DFT results

When monoclinic Li2 O8 P2 V1 (P21/c) is calculated with r2SCAN+U, the 46 component of the elastic stiffness tensor in Voigt notation is -5.9 GPa.

We ran r2SCAN+rVV10 on alpha-Ce(SO4)2·4H2O and found that its 11 component of the elastic stiffness tensor in Voigt notation is 49.9 GPa, its 12 component of the elastic stiffness tensor in Voigt notation is 44.8 GPa, its 13 component of the elastic stiffness tensor in Voigt notation is 29.1 GPa, its 22 component of the elastic stiffness tensor in Voigt notation is 171 GPa, its 23 component of the elastic stiffness tensor in Voigt notation is 59.6 GPa and its 33 component of the elastic stiffness tensor in Voigt notation is 109 GPa.

When orthorhombic Au2 Zn1 Zr1 (Pmmn) is calculated with r²SCAN, the average Bader charge of Zr is 1.80 e, the average Bader charge of Au is -1.07 e and the average Bader charge of Zn is 0.35 e.

We ran r2SCAN shifted to the HSE06 gap on orthorhombic Ac1 Mg2 N4 Nb1 (Pmn21) and found that its n_a(589 nm) is 2.51, its refractive index along the b axis at 589 nm is 2.45 and its n_c(589 nm) is 2.46.

When V8Cr2Ir (C2/m) is calculated with r²SCAN, the resistivity × MFP, worst axis is 11.3 ×10⁻¹⁶ Ω m².

When orthorhombic Cl5 K2 Li1 Pu1 (Cmc21) is calculated with r2SCAN+U, the average Bader charge of K is 0.87 e, the average Bader charge of Li is 0.90 e, the average Bader charge of Pu is 1.56 e and the average Bader charge of Cl is -0.84 e.

We ran r²SCAN on tetragonal Ac1 Al2 Ge1 Pt1 (I4mm) and found that its reflectivity (450 nm) is 52 %, its reflectivity (550 nm) is 54 %, its reflectivity (633 nm) is 53 % and its reflectivity (650 nm) is 52 %.

When 3R-CuScO2 is calculated with r²SCAN, the 11 component of the elastic stiffness tensor in Voigt notation is 224 GPa, the 12 component of the elastic stiffness tensor in Voigt notation is 72.3 GPa, the 13 component of the elastic stiffness tensor in Voigt notation is 106 GPa, the 33 component of the elastic stiffness tensor in Voigt notation is 395 GPa, the 44 component of the elastic stiffness tensor in Voigt notation is 21.0 GPa and the 14 component of the elastic stiffness tensor in Voigt notation is -1.1 GPa.